Calculated properties

Formula  System  Theory  Remark  Wave number (harmonic) [cm^-1]
α-cristobalite SiO<sub>2</sub>(101) surface with 4.9 single silanol groups per nm²  loss peak (mostly the O-H stretch of weakly hydrogen-bonded OH bonded to Si; the lower in wavenumber of 2 such) in the infrared difference spectrum (after less before, reacting groups only, field normal to the surface, 20 cm-1 line width) of the step O-H* + SiMe3(NEt2) → O-SiMe2(NEt2)* + CH4, 1.6 nm² cell  r²SCAN+rVV10  such values missed their lab check in r2SCAN+rVV10; the product may have lower forms  3696